First-principles data

Ir2Co2NiAl5, (110) film, about 8 Å thick ({101} on the underlying tetragonal axes)
functional: BLYP
work function: 4.1 eV